* InGa2Sb3 (P3m1): PET-OMAD-S (machine-learned potential) Hill shear modulus 22.74 GPa, Young's modulus (Voigt–Reuss–Hill average) 58.33 GPa, C11 79.20 GPa, C12 28.38 GPa, C13 24.47 GPa, C33 89.15 GPa
* ordered Cd₀.₆Hg₀.₄Te (R3m): MACE-MPA-0 (machine-learned potential) Hill shear modulus 12.79 GPa, Young's modulus (Voigt–Reuss–Hill average) 34.14 GPa, ν_H 0.335, longitudinal sound velocity v_l (polycrystalline) 2.886 km s⁻¹, v_t (polycrystal) 1.437 km s⁻¹, Debye characteristic temperature from elastic data 144.2 K
* Ba2 O6 Sb1 Sc1 (Fm3̄m): r2SCAN Hill shear modulus 100.6 GPa, Young's modulus (Voigt–Reuss–Hill average) 247.8 GPa
* WMo3N4 (Fmm2): MACE-MPA-0 (machine-learned potential) Hill shear modulus 214.4 GPa, Young's modulus (Voigt–Reuss–Hill average) 549.8 GPa, maximum phonon frequency at Γ (simulation cell) 657.9 cm-1, energy relative to the C2/m ordering 2.209 meV per atom, ν_H 0.282, longitudinal sound velocity v_l (polycrystalline) 8.002 km s⁻¹
* Ag1 Se2 Tl1 (I4̄2d): PET-OMat-S (machine-learned potential) Hill shear modulus 12.49 GPa, Young's modulus (Voigt–Reuss–Hill average) 33.97 GPa, energy difference ΔE with respect to the P3m1 phase -36.72 meV per atom, ν_H 0.360, longitudinal sound velocity v_l (polycrystalline) 2.974 km s⁻¹, v_t (polycrystal) 1.392 km s⁻¹
* Ba1 S3 Ti1 (R3m): MACE-MPA-0 (machine-learned potential) Hill shear modulus 18.72 GPa, Young's modulus (Voigt–Reuss–Hill average) 50.46 GPa, energy difference ΔE with respect to the Amm2 phase -0.32 meV per atom, ν_H 0.348, longitudinal sound velocity v_l (polycrystalline) 4.434 km s⁻¹, v_t (polycrystal) 2.141 km s⁻¹
* B3 AgBr: PBEsol Hill shear modulus 3.85 GPa, Young's modulus (Voigt–Reuss–Hill average) 11.17 GPa, C11 38.94 GPa, C12 35.31 GPa, C44 6.35 GPa [lab value: AgBr (Fm-3m): shear modulus = 8.8 GPa, Young's modulus = 24.7 GPa]
* 3C-Ag: GFN1-xTB (tight binding) Hill shear modulus 21.69 GPa, Young's modulus (Voigt–Reuss–Hill average) 61.16 GPa, C11 131.3 GPa, C12 104.0 GPa, C44 29.62 GPa, ν_H 0.410 [lab value: shear modulus = 30.3 GPa (fcc), Young's modulus = 80 GPa (bulk), C11 = 122 GPa (cubic, single crystal, 298 K, adiabatic), C12 = 93.4 GPa (fcc, 298 K), C44 = 46.1 GPa (fcc, 298 K), Poisson's ratio = 0.37 (fcc, 298 K)]